First-principles data

## triclinic Ga5AlSb6 (P1), substitutional Mg impurity at the Ga site (site 5 of 5), 1 in every 10 substituted
DFT (PBE) results
energy of substitution: 0.28 eV